Simulation summary

gaseous NiCp(NO) by ωB97M-V//PBE0-D3(BJ) (remark: spin-contaminated) => energy of the triplet relative to the broken-symmetry singlet 90.8 kJ/mol